First-principles data

## aluminum rhodium silicide (AlRh₆Si₄) in P6̄m2
PET-MAD-S 1.6 (machine-learned potential) results
remark: without LO-TO splitting
ω_max(Γ): 446 cm-1

## barium ruthenium arsenide (BaRuAs) in P4/nmm
DFT (r2SCAN) results
remark: without LO-TO splitting
ω_max(Γ): 266 cm-1

## titanium molybdenum silicide (Ti₃MoSi₂) in Fmm2
DFT (r2SCAN) results
remark: without LO-TO splitting
ω_max(Γ): 460 cm-1

## tetragonal yttrium dicarbide in I4/mmm, uniaxially strained by +2% along [110], zero transverse strain
DFT (PBEsol) results
remark: without LO-TO splitting
ω_max(Γ): 1649 cm-1

## Sc3Bi2Se in Immm, on the lattice of Sc3Sb2Se
hybrid DFT (HSE06) results
remark: without LO-TO splitting
ω_max(Γ): 248 cm-1

## ordered Si₀.₅Ge₀.₁Sn₀.₄ in I4̄m2
GFN1-xTB (tight binding) results
remark: without LO-TO splitting
ω_max(Γ): 366 cm-1

## ordered Hf₀.₅Ti₀.₅GeO₄ in I4̄, at 2 gigapascals
DFT (PBEsol) results
remark: without LO-TO splitting
ω_max(Γ): 785 cm-1

## Ta-Pd compound Ta₃Pd in Pm3̄n
hybrid DFT (HSE06) results
remark: doubtful: the k-mesh, or the interpolation on it, may be too coarse; without LO-TO splitting
ω_max(Γ): 268 cm-1

## Ta-W compound Ta₅W in Cmmm
DFT (r2SCAN) results
remark: without LO-TO splitting
ω_max(Γ): 180 cm-1

## lutetium scandium indium nitride (LuScIn₂N₄) in R3̄m
PET-OMat-S+D3(BJ) (machine-learned potential) results
remark: without LO-TO splitting
ω_max(Γ): 585 cm-1

## SrAgP in P-6m2
DFT (PBEsol) results
remark: without LO-TO splitting
ω_max(Γ): 254 cm-1

## ZnTeO4 in P2/c, +3.6% biaxial strain in the (010) plane, other dimensions held
hybrid DFT (HSE06) results
remark: without LO-TO splitting
ω_max(Γ): 748 cm-1

## titanium rhodium germanide (TiRh₂Ge₂) in I4/mmm, +3% equibiaxial strain in (001)
DFT (PBEsol) results
remark: without LO-TO splitting
ω_max(Γ): 338 cm-1

## cesium cadmium thallium chloride (CsCdTlCl₆) in P312, +1.5% equibiaxial strain in (0001), other strain components zero
DFT (PBEsol) results
remark: without LO-TO splitting
ω_max(Γ): 238 cm-1

## AlIn₅P₄As₂ in P3m1, +1.6% equibiaxial strain in (0001)
GFN1-xTB (tight binding) results
remark: without LO-TO splitting
ω_max(Γ): 401 cm-1

## lanthanum lutetium scandium oxide (La₆LuScO₂) in Fm3̄m
hybrid DFT (HSE06) results
remark: without LO-TO splitting
ω_max(Γ): 292 cm-1

## ordered Mg₀.₅Zn₀.₅Te₀.₂₅S₀.₇₅ in Cm
SevenNet-0 (machine-learned potential) results
remark: without LO-TO splitting
ω_max(Γ): 325 cm-1

## Al₄NP₃ in Amm2
DFT (r2SCAN) results
remark: without LO-TO splitting
ω_max(Γ): 566 cm-1

## ordered Cd₀.₃₇₅Hg₀.₂₅Zn₀.₃₇₅S in P3m1, -1% equibiaxial strain in (0001)
DFT (PBEsol) results
remark: without LO-TO splitting
ω_max(Γ): 337 cm-1

## ordered Hf₀.₇₅Zr₀.₂₅GeSb in I4mm, at 1 gigapascals
PET-OMat-S (machine-learned potential) results
remark: without LO-TO splitting
ω_max(Γ): 213 cm-1

## strontium calcium indium nitride (Sr₂CaInN) in P4/mmm
HSE12s results
remark: without LO-TO splitting
ω_max(Γ): 282 cm-1

## ordered GaP₀.₈Sb₀.₂ in Imm2, +0.5% equibiaxial strain in (100)
DFT (r2SCAN) results
remark: without LO-TO splitting
ω_max(Γ): 376 cm-1

## LaFBr₂ in P6₃/mmc, uniaxially strained by +1.5% along [112̄0]
PET-MAD-S 1.6+D3(BJ) (machine-learned potential) results
remark: without LO-TO splitting
ω_max(Γ): 301 cm-1

## YSc2AlN4 in Pm
DFT (PBEsol) results
remark: without LO-TO splitting
ω_max(Γ): 684 cm-1